formula, symmetry, functional, remark, energy of mixing from LiHg2TlS4 and LiHg2TlSe4 in the I-42m structure [meV/atom]
monoclinic Hg2LiSSe3Tl, #8, HSE, doubtful: it includes the strain energy of another functional's geometry, 1.959